Calculated properties

Compound  Case  Functional  Remark  log10 of the net rate per site in s⁻¹ at 150 °C, ignoring competing reactions  log10 of the net rate per site in s⁻¹ at 250 °C, ignoring competing reactions  log10 of the net rate per site in s⁻¹ at 350 °C, ignoring competing reactions
clean tungsten (110) surface  reaction SiH2(NEt2)2 → SiH(NEt2)2* + H* (SiH2(NEt2)2 = bis(diethylamino)silane) at a full inhibitor layer of aniline (bound by aniline → C6H6N* + ½ H2; 2.0 per nm²), less one molecule per cell,, 1.48 nm² surface unit cell, gas-phase pressure of 10 Pa  transition-state theory on optB88-vdW//r2SCAN+rVV10  not checked against measurements; assumes that the H is carried off; with estimated vibrations  4.3  4.2  4.2